Relaxed structures from a DFT study of the etch step (*N)(*O)2Si(OH) + H2O(g) → (*N)(*O)Si(OH)2 + *OH (H2O breaking the Si-O back bond) on amorphous Si2N2O with 1.7 NH2, 3.4 OH and 3.4 NH per nm²

They can include metastable forms, forms that only their symmetry keeps from distorting, and reference structures, such as a clean host or a free molecule. Many lattices were held, and may come from another functional. Learned potentials proposed many of the starting structures, and made any amorphous part.

A slab (25 H, 37 N, 20 O and 35 Si atoms), relaxed in r2SCAN+rVV10 with the first 43 atoms held:
117
Lattice="10.922 0 0 0.0679 10.7905 0 0 0 25" pbc="T T F"
H 0.708 9.594 6
H 10.115 7.177 6.79
N 0.896 10.101 6.853
H 7.609 5.787 6.981
H 4.85 7.588 7.139
H 3.106 3.447 7.18
H 0.412 4.178 7.151
H 6.426 8.573 7.28
H 3.903 5.499 7.486
H 7.761 3.693 7.649
O 9.733 1.228 7.785
H 4.053 0.94 7.923
N 7.094 8.241 7.956
Si 10.594 10.637 7.956
N 2.712 3.195 8.079
Si 4.576 6.609 8.206
Si 7.427 6.565 8.23
Si 10.137 7.73 8.165
N 9.49 9.339 8.226
N 7.232 0.273 8.261
Si 1.631 9.395 8.302
H 3.095 9.39 8.338
N 7.762 3.069 8.437
Si 1.142 3.917 8.402
H 6.286 0.528 8.525
Si 8.35 1.501 8.583
N 0.922 7.84 8.628
Si 3.59 1.934 8.909
Si 7.85 9.495 8.861
N 6.018 6.035 9.082
N 8.939 6.819 9.06
N 0.775 10.541 9.269
N 3.588 7.161 9.469
O 0.424 2.97 9.571
N 1.164 5.246 9.554
Si 1.85 6.815 9.665
O 4.874 2.335 9.835
O 2.588 1.441 10.069
Si 8.107 3.356 10.133
N 8.503 1.684 10.305
N 9.365 4.446 10.44
Si 9.002 6.091 10.548
Si 0.161 4.258 10.594
Si 1.454 0.445 10.61
N 7.659 9.661 10.613
Si 6.162 5.466 10.728
N 6.687 3.831 10.955
Si 3.833 7.174 11.188
Si 7.772 0.54 11.256
Si 5.566 2.57 11.286
O 10.335 6.595 11.299
N 2.102 7.251 11.346
O 2.447 10.036 11.268
N 7.524 6.309 11.387
O 4.795 5.887 11.497
N 0.418 1.041 11.885
N 6.275 1.119 11.96
N 0.127 9.099 12.038
O 4.395 8.37 12.138
Si 1.798 8.778 12.057
O 4.582 3.364 12.284
N 0.387 4.007 12.339
Si 7.963 9.219 12.323
N 8.802 10.735 12.541
Si 10.422 7.641 12.55
Si 10.471 10.6 12.673
Si 0.802 2.404 12.895
Si 7.994 6.43 13.028
N 8.823 7.92 12.972
N 2.431 2.224 13.306
Si 5.929 0.199 13.44
N 6.637 9.354 13.415
Si 3.649 3.377 13.577
Si 3.976 8.992 13.645
Si 10.737 5.08 13.724
N 0.356 6.747 13.707
N 2.303 8.681 13.706
N 4.32 10.696 13.711
N 8.965 5.176 13.793
O 3.163 4.826 14.085
O 10.907 2.095 14.32
N 6.83 6.473 14.26
O 10.763 10.418 14.282
Si 3.249 1.123 14.378
O 6.6 1.049 14.687
Si 6.428 8.119 14.693
Si 1.375 7.679 14.777
N 4.336 2.432 14.853
O 6.76 3.731 14.859
Si 7.65 5.09 14.964
N 4.763 8.247 14.953
N 0.611 4.566 15.151
Si 0.379 0.787 15.253
Si 5.951 2.393 15.365
H 4.231 7.501 15.402
N 2.069 0.614 15.478
H 0.344 3.677 15.546
Si 2.25 5.015 15.46
H 10.746 9.044 15.609
H 8.742 2.363 15.795
N 2.366 6.683 15.766
O 0.52 8.457 15.931
O 7.38 8.429 15.989
H 2.377 10.753 16.217
H 7.397 9.341 16.296
H 3.369 3.403 16.51
N 8.183 5.211 16.594
O 10.63 0.717 16.705
O 8.788 2.541 16.746
O 2.817 4.171 16.721
H 2.221 6.918 16.744
H 8.775 3.535 16.808
H 8.79 6.003 16.784
H 9.979 1.403 16.964
O 5.997 2.297 16.984
H 6.906 2.239 17.32
H 7.44 5.201 17.287

A slab (25 H, 37 N, 20 O and 35 Si atoms), relaxed in r2SCAN+rVV10 with the first 43 atoms held:
117
Lattice="10.922 0 0 0.0679 10.7905 0 0 0 25" pbc="T T F"
H 0.708 9.594 6
H 10.115 7.177 6.79
N 0.896 10.101 6.853
H 7.609 5.787 6.981
H 4.85 7.588 7.139
H 3.106 3.447 7.18
H 0.412 4.178 7.151
H 6.426 8.573 7.28
H 3.903 5.499 7.486
H 7.761 3.693 7.649
O 9.733 1.228 7.785
H 4.053 0.94 7.923
N 7.094 8.241 7.956
Si 10.594 10.637 7.956
N 2.712 3.195 8.079
Si 4.576 6.609 8.206
Si 7.427 6.565 8.23
Si 10.137 7.73 8.165
N 9.49 9.339 8.226
N 7.232 0.273 8.261
Si 1.631 9.395 8.302
H 3.095 9.39 8.338
N 7.762 3.069 8.437
Si 1.142 3.917 8.402
H 6.286 0.528 8.525
Si 8.35 1.501 8.583
N 0.922 7.84 8.628
Si 3.59 1.934 8.909
Si 7.85 9.495 8.861
N 6.018 6.035 9.082
N 8.939 6.819 9.06
N 0.775 10.541 9.269
N 3.588 7.161 9.469
O 0.424 2.97 9.571
N 1.164 5.246 9.554
Si 1.85 6.815 9.665
O 4.874 2.335 9.835
O 2.588 1.441 10.069
Si 8.107 3.356 10.133
N 8.503 1.684 10.305
N 9.365 4.446 10.44
Si 9.002 6.091 10.548
Si 0.161 4.258 10.594
Si 1.461 0.435 10.61
N 7.67 9.673 10.618
Si 6.166 5.472 10.732
N 6.691 3.833 10.956
Si 3.824 7.163 11.19
Si 7.77 0.549 11.27
Si 5.55 2.592 11.288
O 10.329 6.621 11.288
N 2.093 7.25 11.345
O 2.449 10.021 11.266
N 7.526 6.318 11.394
O 4.8 5.892 11.497
N 0.445 1.04 11.892
N 6.253 1.125 11.977
Si 1.798 8.773 12.071
N 0.129 9.113 12.091
O 4.544 3.405 12.233
O 4.373 8.344 12.164
N 0.424 4.017 12.318
Si 7.964 9.218 12.32
Si 10.425 7.638 12.56
N 8.794 10.746 12.568
Si 10.476 10.625 12.699
Si 0.862 2.422 12.87
Si 8.009 6.427 13.037
N 8.829 7.93 12.99
N 2.469 2.232 13.349
Si 5.814 0.143 13.369
N 6.611 9.34 13.38
Si 3.75 3.337 13.621
Si 10.747 5.052 13.716
N 0.354 6.717 13.697
N 2.28 8.643 13.727
Si 3.945 8.931 13.68
N 4.247 10.632 13.719
N 8.973 5.149 13.764
O 10.896 2.157 14.243
O 3.253 4.771 14.183
N 6.888 6.499 14.301
O 10.729 10.492 14.333
Si 3.265 1.126 14.429
N 4.52 2.299 14.743
Si 6.432 8.128 14.701
O 6.528 0.89 14.75
O 6.599 3.851 14.828
Si 1.358 7.63 14.786
H 7.424 0.589 14.978
Si 7.673 5.058 14.963
N 4.768 8.213 14.976
N 0.621 4.552 15.155
Si 0.338 0.922 15.251
H 4.265 7.448 15.426
H 10.89 9.18 15.43
N 2.02 0.697 15.535
Si 2.269 4.962 15.502
Si 6.081 2.473 15.615
H 0.338 3.669 15.551
N 2.341 6.648 15.787
O 0.446 8.453 15.866
H 8.21 8.385 16.043
O 7.28 8.632 16.011
H 2.232 0.074 16.308
O 7.606 2.114 16.399
N 8.319 5.051 16.545
H 9.515 1.231 16.612
O 10.47 1.052 16.651
H 8.036 2.945 16.664
H 9.237 5.46 16.676
H 3.579 3.627 16.839
O 2.728 4.1 16.784
H 2.211 6.89 16.764
O 5.265 2.753 17.059
H 7.72 5.269 17.331
H 5.829 2.684 17.835

A slab (25 H, 37 N, 20 O and 35 Si atoms), relaxed in r2SCAN+rVV10 with the first 43 atoms held:
117
Lattice="10.922 0 0 0.0679 10.7905 0 0 0 25" pbc="T T F"
H 0.708 9.594 6
H 10.115 7.177 6.79
N 0.896 10.101 6.853
H 7.609 5.787 6.981
H 4.85 7.588 7.139
H 3.106 3.447 7.18
H 0.412 4.178 7.151
H 6.426 8.573 7.28
H 3.903 5.499 7.486
H 7.761 3.693 7.649
O 9.733 1.228 7.785
H 4.053 0.94 7.923
N 7.094 8.241 7.956
Si 10.594 10.637 7.956
N 2.712 3.195 8.079
Si 4.576 6.609 8.206
Si 7.427 6.565 8.23
Si 10.137 7.73 8.165
N 9.49 9.339 8.226
N 7.232 0.273 8.261
Si 1.631 9.395 8.302
H 3.095 9.39 8.338
N 7.762 3.069 8.437
Si 1.142 3.917 8.402
H 6.286 0.528 8.525
Si 8.35 1.501 8.583
N 0.922 7.84 8.628
Si 3.59 1.934 8.909
Si 7.85 9.495 8.861
N 6.018 6.035 9.082
N 8.939 6.819 9.06
N 0.775 10.541 9.269
N 3.588 7.161 9.469
O 0.424 2.97 9.571
N 1.164 5.246 9.554
Si 1.85 6.815 9.665
O 4.874 2.335 9.835
O 2.588 1.441 10.069
Si 8.107 3.356 10.133
N 8.503 1.684 10.305
N 9.365 4.446 10.44
Si 9.002 6.091 10.548
Si 0.161 4.258 10.594
Si 1.461 0.437 10.608
N 7.654 9.654 10.601
Si 6.162 5.466 10.73
N 6.684 3.829 10.953
Si 3.828 7.172 11.188
Si 7.768 0.534 11.252
Si 5.558 2.573 11.299
O 10.341 6.609 11.279
N 2.098 7.253 11.346
O 2.457 10.029 11.259
N 7.524 6.31 11.393
O 4.796 5.891 11.501
N 0.454 1.041 11.9
N 6.257 1.102 11.949
O 4.367 8.372 12.144
Si 1.812 8.781 12.065
N 0.141 9.11 12.08
O 4.608 3.37 12.334
N 0.439 4.01 12.321
Si 7.963 9.191 12.297
Si 10.433 7.637 12.543
N 8.804 10.71 12.522
Si 10.47 10.617 12.683
Si 0.876 2.415 12.882
Si 8.006 6.408 13.035
N 8.836 7.909 12.974
N 6.605 9.284 13.347
Si 5.916 0.145 13.396
N 2.49 2.222 13.373
Si 3.716 3.364 13.664
Si 10.751 5.065 13.695
N 0.375 6.728 13.679
N 2.3 8.683 13.721
Si 3.975 8.972 13.668
N 8.991 5.148 13.751
N 4.319 10.675 13.766
O 3.208 4.799 14.206
O 0.017 2.154 14.276
N 6.899 6.461 14.316
O 10.717 10.492 14.32
Si 3.289 1.126 14.469
O 6.741 0.918 14.59
Si 6.435 8.1 14.681
Si 1.359 7.67 14.763
N 4.428 2.398 14.921
O 6.813 3.761 14.987
Si 7.772 5.079 15.023
N 4.772 8.201 14.953
Si 0.366 0.888 15.243
N 0.574 4.58 15.154
H 6.977 0.348 15.333
H 4.25 7.452 15.405
H 10.836 9.175 15.402
N 2.04 0.643 15.537
Si 2.194 5.014 15.51
H 0.282 3.706 15.564
N 2.323 6.694 15.786
O 0.425 8.474 15.843
Si 5.783 2.845 15.857
O 7.273 8.646 15.989
H 8.181 8.335 16.065
H 2.299 10.725 16.238
H 9.572 1.034 16.643
N 8.466 5.233 16.556
O 10.533 0.982 16.673
H 9.363 5.683 16.667
O 2.592 4.152 16.815
H 2.16 6.937 16.758
O 6.443 1.715 16.873
H 3.561 4.071 16.927
O 5.259 3.993 16.996
H 7.909 5.256 17.396
H 6.6 2.015 17.77
H 5.229 3.697 17.909

A slab (25 H, 37 N, 20 O and 35 Si atoms), relaxed in r2SCAN+rVV10 with the first 43 atoms held:
117
Lattice="10.922 0 0 0.0679 10.7905 0 0 0 25" pbc="T T F"
H 0.708 9.594 6
H 10.115 7.177 6.79
N 0.896 10.101 6.853
H 7.609 5.787 6.981
H 4.85 7.588 7.139
H 3.106 3.447 7.18
H 0.412 4.178 7.151
H 6.426 8.573 7.28
H 3.903 5.499 7.486
H 7.761 3.693 7.649
O 9.733 1.228 7.785
H 4.053 0.94 7.923
N 7.094 8.241 7.956
Si 10.594 10.637 7.956
N 2.712 3.195 8.079
Si 4.576 6.609 8.206
Si 7.427 6.565 8.23
Si 10.137 7.73 8.165
N 9.49 9.339 8.226
N 7.232 0.273 8.261
Si 1.631 9.395 8.302
H 3.095 9.39 8.338
N 7.762 3.069 8.437
Si 1.142 3.917 8.402
H 6.286 0.528 8.525
Si 8.35 1.501 8.583
N 0.922 7.84 8.628
Si 3.59 1.934 8.909
Si 7.85 9.495 8.861
N 6.018 6.035 9.082
N 8.939 6.819 9.06
N 0.775 10.541 9.269
N 3.588 7.161 9.469
O 0.424 2.97 9.571
N 1.164 5.246 9.554
Si 1.85 6.815 9.665
O 4.874 2.335 9.835
O 2.588 1.441 10.069
Si 8.107 3.356 10.133
N 8.503 1.684 10.305
N 9.365 4.446 10.44
Si 9.002 6.091 10.548
Si 0.161 4.258 10.594
Si 1.455 0.442 10.609
N 7.655 9.661 10.617
Si 6.162 5.467 10.729
N 6.688 3.829 10.954
Si 3.832 7.175 11.189
Si 7.77 0.539 11.259
Si 5.566 2.571 11.287
O 10.334 6.61 11.293
N 2.102 7.258 11.347
O 2.447 10.036 11.272
N 7.523 6.313 11.383
O 4.794 5.889 11.496
N 0.423 1.04 11.885
N 6.265 1.111 11.972
O 4.394 8.369 12.146
Si 1.799 8.781 12.068
N 0.129 9.109 12.075
O 4.581 3.37 12.278
N 0.413 4.02 12.323
Si 7.96 9.214 12.33
N 8.794 10.735 12.548
Si 10.421 7.641 12.557
Si 10.465 10.614 12.69
Si 0.817 2.416 12.87
Si 8 6.421 13.023
N 8.822 7.918 12.978
N 2.442 2.229 13.306
Si 5.905 0.164 13.432
N 6.639 9.334 13.437
Si 3.658 3.381 13.576
Si 10.742 5.079 13.715
N 0.363 6.744 13.705
N 2.303 8.677 13.717
Si 3.975 8.971 13.662
N 4.3 10.682 13.734
N 8.982 5.165 13.754
O 3.173 4.826 14.094
O 10.902 2.14 14.272
N 6.832 6.435 14.251
O 10.72 10.467 14.317
Si 3.238 1.128 14.389
O 6.803 3.679 14.637
O 6.577 0.997 14.706
Si 6.436 8.074 14.72
N 4.362 2.426 14.847
Si 1.37 7.673 14.783
Si 7.66 5.042 14.925
N 4.768 8.221 14.96
N 0.612 4.565 15.147
Si 0.339 0.869 15.25
Si 6.005 2.423 15.281
H 4.23 7.489 15.426
N 2.031 0.678 15.5
H 0.35 3.665 15.522
Si 2.246 5.013 15.462
H 10.776 9.084 15.54
N 2.355 6.679 15.779
H 7.678 0.336 15.899
O 0.511 8.479 15.912
O 7.376 8.29 16.028
H 2.31 10.783 16.218
H 7.534 9.168 16.422
H 3.354 3.383 16.474
N 7.955 5.136 16.602
O 10.554 0.956 16.685
O 2.818 4.154 16.713
O 8.015 0.051 16.777
H 9.633 0.619 16.774
H 2.209 6.913 16.757
O 6.291 2.41 16.892
H 8.029 6.093 16.937
H 8.737 4.604 16.966
H 6.592 3.268 17.231
H 7.491 0.607 17.374

A slab (25 H, 37 N, 20 O and 35 Si atoms), relaxed in r2SCAN+rVV10 with the first 43 atoms held:
117
Lattice="10.922 0 0 0.0679 10.7905 0 0 0 25" pbc="T T F"
H 0.708 9.594 6
H 10.115 7.177 6.79
N 0.896 10.101 6.853
H 7.609 5.787 6.981
H 4.85 7.588 7.139
H 3.106 3.447 7.18
H 0.412 4.178 7.151
H 6.426 8.573 7.28
H 3.903 5.499 7.486
H 7.761 3.693 7.649
O 9.733 1.228 7.785
H 4.053 0.94 7.923
N 7.094 8.241 7.956
Si 10.594 10.637 7.956
N 2.712 3.195 8.079
Si 4.576 6.609 8.206
Si 7.427 6.565 8.23
Si 10.137 7.73 8.165
N 9.49 9.339 8.226
N 7.232 0.273 8.261
Si 1.631 9.395 8.302
H 3.095 9.39 8.338
N 7.762 3.069 8.437
Si 1.142 3.917 8.402
H 6.286 0.528 8.525
Si 8.35 1.501 8.583
N 0.922 7.84 8.628
Si 3.59 1.934 8.909
Si 7.85 9.495 8.861
N 6.018 6.035 9.082
N 8.939 6.819 9.06
N 0.775 10.541 9.269
N 3.588 7.161 9.469
O 0.424 2.97 9.571
N 1.164 5.246 9.554
Si 1.85 6.815 9.665
O 4.874 2.335 9.835
O 2.588 1.441 10.069
Si 8.107 3.356 10.133
N 8.503 1.684 10.305
N 9.365 4.446 10.44
Si 9.002 6.091 10.548
Si 0.161 4.258 10.594
Si 1.457 0.44 10.609
N 7.654 9.659 10.611
Si 6.163 5.466 10.73
N 6.687 3.828 10.954
Si 3.832 7.172 11.189
Si 7.768 0.538 11.255
Si 5.567 2.567 11.287
O 10.336 6.606 11.293
N 2.101 7.254 11.347
O 2.451 10.034 11.27
N 7.523 6.312 11.389
O 4.794 5.886 11.498
N 0.43 1.039 11.886
N 6.264 1.107 11.963
O 4.389 8.367 12.145
Si 1.804 8.779 12.066
N 0.134 9.107 12.066
O 4.588 3.359 12.292
N 0.416 4.017 12.324
Si 7.961 9.213 12.319
N 8.797 10.731 12.537
Si 10.425 7.642 12.552
Si 10.466 10.611 12.682
Si 0.823 2.413 12.873
Si 8.005 6.427 13.03
N 8.827 7.921 12.973
N 2.445 2.23 13.326
Si 5.91 0.164 13.432
N 6.629 9.329 13.41
Si 3.669 3.375 13.593
Si 10.746 5.077 13.711
N 0.363 6.744 13.704
N 2.304 8.675 13.718
Si 3.977 8.972 13.662
N 4.3 10.681 13.738
N 8.986 5.163 13.752
O 3.183 4.823 14.105
O 10.899 2.135 14.273
N 6.858 6.455 14.283
O 10.724 10.456 14.306
Si 3.24 1.123 14.406
O 6.792 3.689 14.635
O 6.586 0.983 14.693
Si 6.447 8.104 14.713
Si 1.37 7.673 14.781
N 4.368 2.422 14.873
Si 7.671 5.038 14.925
N 4.775 8.22 14.957
N 0.611 4.562 15.148
Si 0.326 0.858 15.245
Si 6.03 2.398 15.261
H 4.246 7.478 15.416
N 2.02 0.673 15.51
H 0.367 3.645 15.491
Si 2.246 5.011 15.465
H 10.769 9.075 15.531
N 2.349 6.677 15.782
O 0.506 8.477 15.91
O 7.387 8.413 16.006
H 2.294 10.763 16.215
H 7.498 9.327 16.324
H 3.367 3.391 16.466
N 8.006 5.088 16.605
O 10.525 0.937 16.675
O 2.813 4.147 16.717
H 9.596 0.642 16.783
H 2.192 6.908 16.759
O 6.373 2.382 16.872
H 8.87 4.636 16.889
H 8.023 6.038 16.969
H 7.371 0.883 17.147
O 7.967 0.108 17.242
H 6.732 3.231 17.183
H 8.055 10.704 18.185

A slab (25 H, 37 N, 20 O and 35 Si atoms), relaxed in r2SCAN+rVV10 with the first 43 atoms held:
117
Lattice="10.922 0 0 0.0679 10.7905 0 0 0 25" pbc="T T F"
H 0.708 9.594 6
H 10.115 7.177 6.79
N 0.896 10.101 6.853
H 7.609 5.787 6.981
H 4.85 7.588 7.139
H 3.106 3.447 7.18
H 0.412 4.178 7.151
H 6.426 8.573 7.28
H 3.903 5.499 7.486
H 7.761 3.693 7.649
O 9.733 1.228 7.785
H 4.053 0.94 7.923
N 7.094 8.241 7.956
Si 10.594 10.637 7.956
N 2.712 3.195 8.079
Si 4.576 6.609 8.206
Si 7.427 6.565 8.23
Si 10.137 7.73 8.165
N 9.49 9.339 8.226
N 7.232 0.273 8.261
Si 1.631 9.395 8.302
H 3.095 9.39 8.338
N 7.762 3.069 8.437
Si 1.142 3.917 8.402
H 6.286 0.528 8.525
Si 8.35 1.501 8.583
N 0.922 7.84 8.628
Si 3.59 1.934 8.909
Si 7.85 9.495 8.861
N 6.018 6.035 9.082
N 8.939 6.819 9.06
N 0.775 10.541 9.269
N 3.588 7.161 9.469
O 0.424 2.97 9.571
N 1.164 5.246 9.554
Si 1.85 6.815 9.665
O 4.874 2.335 9.835
O 2.588 1.441 10.069
Si 8.107 3.356 10.133
N 8.503 1.684 10.305
N 9.365 4.446 10.44
Si 9.002 6.091 10.548
Si 0.161 4.258 10.594
Si 1.455 0.442 10.609
N 7.655 9.654 10.614
Si 6.16 5.464 10.727
N 6.687 3.828 10.954
Si 3.833 7.179 11.189
Si 7.77 0.534 11.254
Si 5.569 2.563 11.288
O 10.334 6.609 11.292
N 2.102 7.258 11.347
O 2.447 10.036 11.273
N 7.521 6.308 11.383
O 4.794 5.89 11.498
N 0.426 1.04 11.885
N 6.265 1.102 11.956
O 4.393 8.375 12.145
Si 1.8 8.781 12.068
N 0.129 9.108 12.079
O 4.613 3.362 12.312
N 0.417 4.018 12.323
Si 7.963 9.213 12.329
N 8.798 10.73 12.538
Si 10.419 7.64 12.556
Si 10.467 10.616 12.694
Si 0.824 2.413 12.872
Si 7.994 6.41 13.023
N 8.819 7.91 12.977
N 2.45 2.23 13.309
Si 5.924 0.188 13.446
N 6.639 9.343 13.434
Si 3.664 3.382 13.592
Si 10.747 5.07 13.706
N 0.363 6.738 13.699
N 2.306 8.681 13.718
Si 3.979 8.985 13.661
N 8.979 5.155 13.756
N 4.312 10.694 13.753
O 3.16 4.828 14.093
O 10.901 2.151 14.266
N 6.85 6.44 14.271
O 10.727 10.476 14.317
Si 3.233 1.131 14.408
O 6.61 1.057 14.663
Si 6.435 8.089 14.696
Si 1.368 7.676 14.776
N 4.345 2.441 14.89
O 6.765 3.755 14.979
Si 7.722 5.075 14.989
N 4.771 8.218 14.951
N 0.597 4.575 15.159
Si 0.311 0.888 15.265
Si 5.983 2.378 15.365
H 4.235 7.481 15.408
N 2.013 0.694 15.509
H 0.326 3.68 15.54
Si 2.237 5.019 15.463
H 10.807 9.13 15.499
N 2.346 6.683 15.783
O 0.478 8.47 15.89
O 7.359 8.465 16.008
H 2.222 0.028 16.247
H 3.285 3.345 16.402
H 7.771 7.695 16.429
N 8.323 5.385 16.552
H 9.318 5.566 16.62
O 10.529 0.982 16.687
O 2.827 4.149 16.703
H 2.2 6.924 16.759
H 7.934 10.048 16.778
H 9.611 0.62 16.871
O 6.177 2.097 16.971
O 8.191 0.021 17.291
H 7.479 0.678 17.255
H 8.022 4.813 17.329
H 5.682 2.624 17.602
